Simulation summary

formula & symmetry & system & theory & electronic density of states near the Fermi level (within about 0.4 eV) [states/eV per atom] \\
\hline
LaCu2Sb2 & Cmme & Pb substituting for Sb (4-fold site), 1 in 12 & GGA-PBEsol & 0.300 \\
TiRh$_{7}$ & Fm-3m & neutral Ti vacancy (V$_\text{Ti}$), 32-site supercell & TASK & 0.965 \\